DFT results

| compound | symmetry | case | method | remark | Bader charge of the Rh atom (defect charge 0) [e] | Bader charge of the Rh atom (defect charge -1) [e] |
|---|---|---|---|---|---|---|
| zinc-blende AlP | F-43m | Rh on Al's site | r2SCAN | this charge state isn't settled | 0.01 | 0.06 |